First-principles data

r2SCAN run on (10-11) Ba3O2S surface (P-3m1, No. 164), top layer half a plane of S, then Ba finished: outer atoms move out from slab middle (S) = 0.47 Å
r2SCAN run on (112) D022 HfGa3 surface, top layer HfGa3, then HfGa3 finished: outer atoms move out from slab middle (Hf) = -0.14 Å
r2SCAN run on scandium sulfide Sc5S6 (C2/m, No. 12), (131) facet, top layer Sc5S6, then Sc5S6 finished: outer atoms move out from slab middle (Sc) = -0.18 Å
r2SCAN run on (100) Sc4GeS2 surface (Cmcm, No. 63), top layer Sc4GeS2, then Sc4GeS2 finished: outer atoms move out from slab middle (Sc) = -0.23 Å, outer atoms move out from slab middle (Ge) = 0.04 Å, outer atoms move out from slab middle (S) = 0.04 Å
r2SCAN run on strontium thulium sulfide SrTm2S4 (Pnma, No. 62), (001) facet, top layer S, then S and Sr finished: outer atoms move out from slab middle (S) = -0.04 Å
r2SCAN run on rubidium lithium oxide RbLiO (Pnma, No. 62), (101) facet, top layer 2 Rb, then O finished: outer atoms move out from slab middle (Rb) = -0.04 Å
r2SCAN run on (101) KNaNdNbO5 surface (P4/nmm, No. 129), top layer Na, then 2 O finished: outer atoms move out from slab middle (Na) = -0.19 Å
r2SCAN run on TiCu2 intermetallic (Cmcm, No. 63), (110) facet, top layer Cu, then Ti finished: outer atoms move out from slab middle (Cu) = -0.11 Å